| compound | space group | system | theory | remark | result |
|---|---|---|---|---|---|
| InGaZnO4 | P2/m | N on O's site next to Zn on Ga's site, Ga and Zn ordered in rows, charge +1, spin 1/2, on the O site with 2 Ga and 2 Zn at a mean 1.99 Å, about Cs symmetry, nucleus: Zn with 4 O at 1.98 to 2.20 Å and 1 N at 2.20 Å, 2.2 Å from the atom with the most spin, mean of 2 alike | HSE | this charge is never the stable one | eQV_zz/h (⁶⁷Zn) 20.4 MHz; electric field gradient asymmetry parameter 0.43; Voronoi spin population of the atom 0.030 electrons; s contribution to the site's PAW-sphere spin magnetisation 0.003 electrons; Np↑ − Np↓ in the atom's PAW sphere 0.010 electrons; integrated d spin density inside the atomic PAW sphere 0.013 electrons |
| wurtzite zinc oxide | #186 | Zn vacancy next to a substitutional Cu impurity at the Zn site, charge 0, spin 3/2, about C1 symmetry, nucleus: Zn with 4 O at 1.94 to 2.00 Å, 5.63 Å from the atom with the most spin | DD-PBE0 on HSE06 geometries | sensitive to the k-mesh | eQV_zz/h (⁶⁷Zn) 17.1 MHz; Voronoi spin population of the atom 0.005 electrons |